r2SCAN ΔSCF on r2SCAN+rVV10 geometries run on adsorbate-free Cu (111) facet, surface Cu atom (bonded to 9 Cu, and to C and Ru of the adsorbate; 0.1 Å above the adsorbate-free surface's top heavy atom; one of 2 alike) beside reacted tricarbonyl(1,3-cyclohexadiene)ruthenium (split into C8H8O2Ru (on Cu) and CO (on Cu)), at a coverage of 1.14/nm² (remark: its lab check passed, but had no case like this; other products may be lower) finished: core-level Cu 2p3/2 binding energy (from the Fermi level, calibrated to one measured line) = 932.83 eV, core-level Cu 2p3/2 binding-energy shift (relative to the substrate's own line) = 0.02 eV, initial-state part of the Cu 2p3/2 shift (relative to the substrate's own line) = 0.02 eV, final-state (screening) part of the Cu 2p3/2 shift (relative to the substrate's own line) = 0.00 eV
PBEsol ΔSCF on r2SCAN+rVV10 geometries run on clean Cu2O(111), surface Cu atom (bonded to O, and to Cl of the adsorbate; 0.6 Å below the adsorbate-free surface's top heavy atom) beside reacted HCl (split into Cl (on Cu) and H (on O)), at a coverage of 0.81/nm² (remark: its lab check passed, but had no case like this; another termination may be more stable; the surface is metastable, as it has a lower form; includes a rearrangement of the slab; its calibration, in a metal, may not carry over; other products may be lower; less sure for a transition metal in a compound) finished: core-level Cu 2p3/2 binding energy (from the vacuum level of the adsorbate-free surface, calibrated to one measured line) = 937.63 eV
PBEsol ΔSCF on r2SCAN+rVV10 geometries run on adsorbate-free Mo (110) facet, Cu atom (in C10H14CuO4; bonded to O and C, and to 3 Mo of the surface) of the adsorbed product of the step Cu(acac)2 → Cu(acac)* + acac*, at a coverage of 0.89/nm² (remark: its lab check passed, but had no case like this; its calibration, in a metal, may not carry over; the product may have lower forms; less sure for a transition metal in a compound) finished: core-level Cu 2p3/2 binding energy (from the Fermi level, calibrated to one measured line) = 932.71 eV